First-principles data

- tetragonal Li$_{2}$PbNP [#123]: PET-OMAD-S (machine-learned potential) Hill-averaged shear modulus G$_{H}$ 31.06 GPa, Hill Young's modulus E$_{H}$ 80.23 GPa, elastic tensor component C$_{11}$ 112.8 GPa, elastic tensor component C$_{12}$ 51.87 GPa, elastic tensor component C$_{13}$ 26.90 GPa, elastic tensor component C$_{33}$ 139.8 GPa
- monoclinic TaSi$_{5}$C$_{2}$Ge$_{4}$ [#6]: optB88-vdW volume 17 Å^3/atom